Li2O (Fm-3m), +0.8% biaxial strain in the (110) plane by r²SCAN → density ρ 2.049 g/cc, average nearest-neighbour interatomic distance 1.981 Å, minimum distance from Li to its nearest neighbors 1.981 Å, maximum first-shell Li–neighbour separation r_max 1.996 Å, ε_⊥ (normal to the (110) plane) -0.331 %; vs expt.: unstrained Li2O (CaF2 type, Fm-3m): density = 2.013 g/cm³
Sc8Zr2LiZn (I4/mmm) by r²SCAN → density ρ 3.731 g/cc, average nearest-neighbour interatomic distance 3.042 Å, a-axis length 4.618 Å, unit cell dimension c 25.65 Å, mean Li-site bond distance (CN = 12) 3.018 Å
monoclinic GeSeS (P2/m, No. 10) by r2SCAN+D3(BJ) → density ρ 4.760 g/cc, average nearest-neighbour interatomic distance 2.458 Å, a-axis length 6.039 Å, unit cell dimension b 3.506 Å, unit cell dimension c 6.052 Å, angle between the a and c axes of the conventional cell 90.69 °; vs expt.: GeSeS (α): density = 4 g/cm³
MgTi4AlC2 (P-6m2) by r²SCAN → density ρ 3.782 g/cc, average nearest-neighbour interatomic distance 2.323 Å, a-axis length 3.072 Å, unit cell dimension c 14.33 Å, mean Ti-site bond distance (CN = 3) 2.107 Å
A15 AuTa₃, ε_biax = +0.5% in the (001) plane by r²SCAN → density ρ 17.25 g/cc, average nearest-neighbour interatomic distance 2.684 Å, minimum distance from Au to its nearest neighbors 2.910 Å, maximum first-shell Au–neighbour separation r_max 2.926 Å, ε_⊥ (normal to the (001) plane) -0.284 %
tetragonal MgCaSbH (P4/nmm, No. 129) by HSE → density ρ 3.692 g/cc, average nearest-neighbour interatomic distance 2.625 Å, a-axis length 4.374 Å, unit cell dimension c 8.799 Å, mean Sb-site bond distance (CN = 4) 2.845 Å
monoclinic AlZnNi₃Y (P2/m, No. 10) by r²SCAN → density ρ 6.812 g/cc, average nearest-neighbour interatomic distance 2.531 Å, a-axis length 4.917 Å, unit cell dimension b 4.012 Å, unit cell dimension c 5.031 Å, angle between the a and c axes of the conventional cell 118.6 °
SnWS2Se2 (Cm) by r2SCAN+rVV10 → density ρ 6.385 g/cc, average nearest-neighbour interatomic distance 2.486 Å, a-axis length 12.64 Å, unit cell dimension b 3.380 Å, unit cell dimension c 6.455 Å, angle between the a and c axes of the conventional cell 98.24 °
Mg3Nb2 (R-3m) by r²SCAN → density ρ 4.338 g/cc, average nearest-neighbour interatomic distance 2.977 Å, a-axis length 2.977 Å, unit cell dimension c 38.71 Å, mean Nb-site bond distance (CN = 12) 3.020 Å
orthorhombic CuRu (Pmma, No. 51) by r²SCAN → density ρ 10.73 g/cc, average nearest-neighbour interatomic distance 2.456 Å, a-axis length 4.210 Å, unit cell dimension b 2.633 Å, unit cell dimension c 4.597 Å, mean Ru-site bond distance (CN = 12) 2.628 Å
orthorhombic ordered Ba₀.₅Ca₀.₅Ag₂Si₂ (Cmmm, No. 65) by r²SCAN → density ρ 5.851 g/cc, average nearest-neighbour interatomic distance 2.649 Å, a-axis length 6.260 Å, unit cell dimension b 10.48 Å, unit cell dimension c 6.236 Å, mean Ag-site bond distance (CN = 4) 2.644 Å
orthorhombic Ga₅NP₃As (Imm2, No. 44) by r²SCAN → density ρ 4.728 g/cc, average nearest-neighbour interatomic distance 2.272 Å, a-axis length 3.768 Å, unit cell dimension b 3.768 Å, unit cell dimension c 26.25 Å, mean Ga-site bond distance (CN = 4) 2.302 Å